## lead silicide (PbSi$_3$) (space group Fmm2, orthorhombic)
DFT (r2SCAN) results
density of states N(E) averaged over approximately E$_F$ ± 0.2 eV: 0.040 states/eV per atom
modulus of rigidity (Hill average): 34.68 GPa
modulus of elasticity (Hill average): 87.91 GPa
isotropic Poisson ratio (VRH): 0.268
longitudinal wave velocity of the polycrystalline aggregate: 4.818 km/s
v$_t$ (polycrystal): 2.714 km/s